First-principles data

| Compound | Space group | Functional | Remark | Excess enthalpy over a mechanical mixture of Pnma YTiO3 and Pnma YNiO3 [meV/atom] |
|---|---|---|---|---|
| triclinic yttrium titanium nickel oxide Y4TiNi3O12 | P-1 | r²SCAN+rVV10 | doubtful: it includes the strain energy of another functional's geometry | -97.59 |